Simulation summary

With r2SCAN+rVV10, we obtain for (tert-butyl)phosphine adsorbed on Si(100)-(2×1), with one H on each dimer atom (1.18 nm² cell) a d$_{min}$(P_molecule–H_surface) of 2.88 Å.